[r2SCAN+rVV10] B20 PtAl [P2_13, cubic], (001) slab, 9.7 Å thick film: density of states within about 0.2 eV of the Fermi level = 0.276 states/eV per atom
[DFT-PBEsol] VS [Pnma], (110) surface, 4.1 Å film: density of states within about 0.2 eV of the Fermi level = 0.664 states/eV per atom